First-principles data

* polar orthorhombic zirconium dioxide, S_{O} center, at the 4a Wyckoff position with 3 Zr + 1 O neighbours, average distance 2.23 Å: G0W0 from r²SCAN + r²SCAN relaxation energies (remark: the host's gap may be too narrow; the carriers probably lie mostly on the host's atoms; not converged with the cell's size; not checked against measurements) transition level above valence band (+2/0) 1.90 eV